First-principles data

monoclinic Ag₂Au₈Ga (space group C2/m) | r2SCAN | minimum gold–gallium bond distance d_min 2.76 Å | shortest Au–Au distance 2.83 Å | minimum silver–gold bond distance d_min 2.86 Å